DFT results

formula & space group & system & functional & remark & result \\
\hline
AlCuIrRu & P4mm, no. 99 & (110) facet, slab thickness = 8.1 Å & r2SCAN+D3(BJ) & - & DOS near E$_{F}$ (about ±0.2 eV) 0.744 states/eV per atom \\
NiTaGe & Pnma, no. 62 & (001) facet, slab thickness = 3.6 Å & PBEsol & - & DOS near E$_{F}$ (about ±0.2 eV) 0.857 states/eV per atom \\
Mg5Au4Ge & P4/mmm & - & r²SCAN & - & DOS near E$_{F}$ (about ±0.2 eV) 0.258 states/eV per atom \\
CuNiY & - & (110)-oriented slab, about 9 Å thick, orientation given in the ordered crystal's axes, with silver in place of the outermost copper & r²SCAN & - & DOS near E$_{F}$ (about ±0.2 eV) 0.591 states/eV per atom \\
Sn$_{2}$InPd$_{3}$ & Cmcm, no. 63 & (100) facet, slab thickness = 12.2 Å & AM05 & - & DOS near E$_{F}$ (about ±0.2 eV) 0.497 states/eV per atom \\
Al$_{2}$Pt$_{3}$ & P6$_{3}$/mmc, no. 194 & (0001) facet, slab thickness = 13.0 Å & HSE06 & - & DOS near E$_{F}$ (about ±0.2 eV) 0.265 states/eV per atom \\
PdRuTi$_{4}$ & P4/mmm, no. 123 & (110) facet, slab thickness = 8.6 Å & OFR2 & - & DOS near E$_{F}$ (about ±0.2 eV) 1.074 states/eV per atom \\
Ti2WCu4Al & P21/m & (010) surface, 5.0 Å film & AM05 & doubtful: the average over energy may be far from the value at the Fermi level itself, and can even change the other way & DOS near E$_{F}$ (about ±0.2 eV) 0.819 states/eV per atom \\
SrAg2GeSi & #107 & - & vdW-DF2 & - & DOS near E$_{F}$ (about ±0.2 eV) 0.305 states/eV per atom \\
Mg3Y2Co2 & Cmmm & (100) surface, 7.4 Å film & PBEsol & - & DOS near E$_{F}$ (about ±0.2 eV) 1.026 states/eV per atom \\
InZnHfSc & P4mm, no. 99 & - & r²SCAN & - & DOS near E$_{F}$ (about ±0.2 eV) 0.652 states/eV per atom; mean carrier speed at the Fermi energy 2.608 10⁵ m/s \\
CoTi$_{3}$S$_{6}$ & R$\bar{3}$, no. 148 & - & r²SCAN & - & DOS near E$_{F}$ (about ±0.2 eV) 0.538 states/eV per atom \\
tin sesquiselenide (Sn$_{2}$Se$_{3}$) & R$\bar{3}$m, no. 166 & ultrathin sheet, N = 2 layers & LDA (VWN) & - & DOS near E$_{F}$ (about ±0.2 eV) 0.423 states/eV per atom \\
AgBaF$_{6}$ & C2/m, no. 12 & (010) facet, slab thickness = 7.7 Å & LDA & - & DOS near E$_{F}$ (about ±0.2 eV) 0.495 states/eV per atom \\
SnSi$_{3}$CGe$_{3}$ & Amm2, no. 38 & (010) facet, slab thickness = 8.2 Å & r²SCAN & - & DOS near E$_{F}$ (about ±0.2 eV) 0.346 states/eV per atom \\
InVSe2 & P-6m2 & (11-20) surface, 6.6 Å film & PBEsol & - & DOS near E$_{F}$ (about ±0.2 eV) 0.534 states/eV per atom \\